clean (-111) face of ZrO2 in the monoclinic phase, surface Zr atom (bonded to 6 O and H; 1.3 Å below the adsorbate-free surface's top heavy atom) beside intact adsorbed HfCp(NMe2)3, surface coverage 0.75 nm⁻²
functional: r²SCAN+rVV10
smallest bonded Zr–O distance: 2.05 angstrom
Zr-O bond length (max): 2.25 angstrom
d(Zr–H): 2.34 angstrom